crystal  symmetry  case  method  remark  result  expt.
monoclinic AgCs4Li3Te8Ti2  C2, no. 5  +2% (001) biaxial strain  DFT-HSE06  -  theoretical minimum direct band gap 2.285 eV  -
hexagonal TiO2 (titania)  P63/mmc, no. 194  -  r2SCANh  -  theoretical minimum direct band gap 4.635 eV  TiO2 (anatase, I41/amd): smallest direct gap 3.5 eV
C14H14F2N2OZn  P-1  -  HSE06+D3  -  theoretical minimum direct band gap 2.829 eV  -
AgAl3Bi2Se2  P-4m2  at 2 GPa  sX-LDA  doubtful: the gap is so narrow that the bands may be crossed or inverted  theoretical minimum direct band gap 0.139 eV  -
trigonal Al2LuO6Y  P-3m1, no. 164  under uniaxial strain of +1% in the [1-100] direction  DFT-PBEsol  -  theoretical minimum direct band gap 3.826 eV  -
SrMg2Ta2O8  R3m  -  DFT-HSE06  -  theoretical minimum direct band gap 5.042 eV  -
C7H3F2N  P21/m  at 1 GPa  DSH  -  theoretical minimum direct band gap 6.189 eV  -
monoclinic Ag2SSe3SiZn  Cm, no. 8  -2.4% (001) biaxial strain  GW (G0W0 from r2SCAN)  -  theoretical minimum direct band gap 2.004 eV  -
BaCu2O2  I41/amd  +3% biaxial strain in the (110) plane, other dimensions held  DFT-r2SCAN  -  theoretical minimum direct band gap 1.807 eV  -
Ag3I2ClBr6  C2/m  -  DFT-PBEsol  -  theoretical minimum direct band gap 0.381 eV  -
rhombohedral RbPbCl3 (rubidium lead trichloride)  R-3, no. 148  +1.6% (11-20) biaxial strain  DFT-r2SCAN  -  theoretical minimum direct band gap 4.254 eV  -
delafossite CuO2Y  R-3m, no. 166  +2.4% (10-10) biaxial strain  QSGW  -  theoretical minimum direct band gap 5.707 eV  -
rhombohedral Cl3Ge  R-3, no. 148  -  GW (G0W0 from HSE06)  -  theoretical minimum direct band gap 7.058 eV; median energy of optical transitions 12.45 eV  -
Ba2CuInO3S  P4/nmm  +4.5% shear strain between [110] and [001]  optB88-vdW  doubtful: the cells may differ in a second way, such as a distortion that only some of them made, so their differences needn't come from the stated change  theoretical minimum direct band gap 0.440 eV  -
SnGe5S3Te3  Cm  -  DFT-PBEsol  doubtful: the gap is so narrow that the bands may be crossed or inverted  theoretical minimum direct band gap 0.245 eV  -
monoclinic C2H8IN  C2/m, no. 12  pressure: 4.5 GPa  DD-r2SCANH  -  theoretical minimum direct band gap 7.197 eV  -